2H-tungsten diselenide, substitutional Ca impurity at the W site, μi = μi(pure element) for every species by HSE06 (remark: a hybrid suits this metal reservoir poorly; not checked against measurements) -> formation energy with the Fermi level at midgap 1.65 eV, equilibrium charge state for a mid-gap Fermi level -1 e, formation energy in the 0 charge state with the Fermi level at the valence band maximum 2.16 eV, formation energy in the -1 charge state with the Fermi level at the valence band maximum 2.41 eV, formation energy in the -2 charge state with the Fermi level at the valence band maximum 3.50 eV